First-principles data

| Crystal | Symmetry | System | Method | Result |
|---|---|---|---|---|
| CuAg₅ | P4/mmm, #123 | (110) surface plane, 8.1 Å thin film | DFT-r2SCAN | work function 4.25 eV |
| PdPt₂Ge | Fmmm, #69 | tin incorporated on the germanium sublattice, 1/8 substitution | DFT-HSE06 | substitution energy -0.10 eV |